| Compound | Space group | Case | Method | Remark | Result |
|---|---|---|---|---|---|
| Ir2Sb2TeS | P21 | - | HSE06 hybrid DFT | - | directional harmonic mean hole mass ⟨1/mh*⟩⁻¹ 0.296 m₀; ΔE_mix vs. P213 IrSbTe and P213 IrSbS 69.98 meV atom⁻¹ |
| FrLiAg2S2 | C2/m | - | WC | - | directional harmonic mean hole mass ⟨1/mh*⟩⁻¹ 0.786 m₀ |
| Hf2Zr2SnS10 | C2/m | sheet, 1 layer | r2SCAN meta-GGA | - | directional harmonic mean hole mass ⟨1/mh*⟩⁻¹ 0.382 m₀ |
| Ga5As4Sb | I-4 | - | r2SCAN meta-GGA | - | directional harmonic mean hole mass ⟨1/mh*⟩⁻¹ 0.103 m₀ |
| Rb2K2LiAgAs2 | P-1 | - | HSE06 hybrid DFT | doubtful | directional harmonic mean hole mass ⟨1/mh*⟩⁻¹ 3.840 m₀ |
| CaAl2Se4 | I422 | - | HISS | doubtful | directional harmonic mean hole mass ⟨1/mh*⟩⁻¹ 0.913 m₀ |
| Al5P2AsSb2 | Imm2 | - | r2SCAN meta-GGA | - | directional harmonic mean hole mass ⟨1/mh*⟩⁻¹ 0.320 m₀ |
| SrLaAgSTe2 | Cmcm | - | WC | - | directional harmonic mean hole mass ⟨1/mh*⟩⁻¹ 0.505 m₀ |
| TlGeF2Br | P21/m | - | DFT-LDA | - | directional harmonic mean hole mass ⟨1/mh*⟩⁻¹ 0.894 m₀ |
| Mg2Cd3S4Te | R3m | - | GGA-PBEsol | - | directional harmonic mean hole mass ⟨1/mh*⟩⁻¹ 0.397 m₀; G_VRH 15.96 GPa; Young's modulus (Voigt–Reuss–Hill average) 43.55 GPa; elastic stiffness constant C11 81.67 GPa; elastic stiffness constant C12 42.33 GPa |
| MgCd3TeSe3 | R3m | - | GGA-PBEsol | - | directional harmonic mean hole mass ⟨1/mh*⟩⁻¹ 0.236 m₀; G_VRH 14.43 GPa; Young's modulus (Voigt–Reuss–Hill average) 39.32 GPa; highest Γ-point phonon frequency of the simulation cell 270.1 cm⁻¹; ΔE_mix vs. P-43m MgCd3Te4 and P-43m MgCd3Se4 10.97 meV atom⁻¹; νH 0.362 |
| Li2HfCl6 (lithium hafnium chloride) | R-3 | - | vdW-DF2 | - | directional harmonic mean hole mass ⟨1/mh*⟩⁻¹ 1.762 m₀ |
| Na2MgSnSe4 | I-4 | - | DFT-LDA | - | directional harmonic mean hole mass ⟨1/mh*⟩⁻¹ 0.497 m₀ |
| LaBiPbSnO6 | R3 | - | GGA-PBEsol | doubtful: two programs disagree under PBEsol | directional harmonic mean hole mass ⟨1/mh*⟩⁻¹ 3.291 m₀ |
| Tl2ZrBr6 | R-3 | - | rVV10 | - | directional harmonic mean hole mass ⟨1/mh*⟩⁻¹ 1.303 m₀ |
| InAlGa2P3As | Pm | - | MS2 | - | directional harmonic mean hole mass ⟨1/mh*⟩⁻¹ 0.266 m₀; ΔE_mix vs. Pm InGa3P3As and Pm InAl3P3As -3.413 meV atom⁻¹ |
| LiNbOsSn | F-43m | - | rev-vdW-DF2 | doubtful: the gap is so narrow that the bands may be inverted | directional harmonic mean hole mass ⟨1/mh*⟩⁻¹ 0.486 m₀ |
| Li4Sr4AsP3 | Pm | - | GGA-PBEsol | - | directional harmonic mean hole mass ⟨1/mh*⟩⁻¹ 0.346 m₀; G_VRH 31.48 GPa; Young's modulus (Voigt–Reuss–Hill average) 76.47 GPa; highest Γ-point phonon frequency of the simulation cell 377.3 cm⁻¹; ΔE_mix vs. Pnma LiSrAs and Pnma LiSrP 2.030 meV atom⁻¹; νH 0.215 |
| Au3TaSeS3 | R3m | - | r2SCAN meta-GGA | - | directional harmonic mean hole mass ⟨1/mh*⟩⁻¹ 0.583 m₀; G_VRH 18.13 GPa; Young's modulus (Voigt–Reuss–Hill average) 46.61 GPa; ΔE_mix vs. P-43m Au3TaSe4 and P-43m Au3TaS4 -3.596 meV atom⁻¹; νH 0.285; isotropic aggregate VP 2.853 km s⁻¹ |
| CaTl2PbBr6 | R3 | - | DFT-LDA | doubtful | directional harmonic mean hole mass ⟨1/mh*⟩⁻¹ 1.496 m₀ |
| Au4In4Te3Se5 | P1 | - | r2SCAN meta-GGA | - | directional harmonic mean hole mass ⟨1/mh*⟩⁻¹ 0.528 m₀; ΔE_mix vs. I-42m AuInTe2 and I-42m AuInSe2 2.664 meV atom⁻¹ |
| CsTl2NbTe2Se2 | Fmm2 | - | r2SCAN meta-GGA | - | directional harmonic mean hole mass ⟨1/mh*⟩⁻¹ 0.461 m₀; ΔE_mix vs. I-42m CsTl2NbTe4 and I-42m CsTl2NbSe4 -15.44 meV atom⁻¹ |
| Sc5AgSe4S4 | Imm2 | - | GGA-PBEsol | doubtful: two programs disagree under PBEsol | directional harmonic mean hole mass ⟨1/mh*⟩⁻¹ 1.212 m₀ |
| ScBiSb2Se6 | Cm | nanosheet, 2 layers | rVV10 | - | directional harmonic mean hole mass ⟨1/mh*⟩⁻¹ 1.039 m₀ |
| HgVO3 | P-1 | - | EV93 | doubtful | directional harmonic mean hole mass ⟨1/mh*⟩⁻¹ 0.997 m₀ |
| CdI2 (cadmium(II) iodide) | R-3m | nanosheet, 2 layers | DFT-LDA | - | directional harmonic mean hole mass ⟨1/mh*⟩⁻¹ 0.591 m₀ |
| SnS2 | R-3m | sheet, 3 layers | TASK | - | directional harmonic mean hole mass ⟨1/mh*⟩⁻¹ 0.604 m₀ |
| BaMg2P2O8 | P-3 | - | BEEF-vdW | doubtful | directional harmonic mean hole mass ⟨1/mh*⟩⁻¹ 7.224 m₀ |
| LaZrSbO6 | P312 | - | GGA-PBEsol | doubtful | directional harmonic mean hole mass ⟨1/mh*⟩⁻¹ 2.129 m₀ |
| SrCa5HfO8 | Immm | - | DFT-LDA | - | directional harmonic mean hole mass ⟨1/mh*⟩⁻¹ 1.185 m₀ |
| RbAlO2 (rubidium aluminate) | I-42d | - | rMS-RPBEl | - | directional harmonic mean hole mass ⟨1/mh*⟩⁻¹ 1.857 m₀ |
| Li4SrBi2 | R-3m | - | r²SCAN+rVV10 | - | directional harmonic mean hole mass ⟨1/mh*⟩⁻¹ 0.221 m₀ |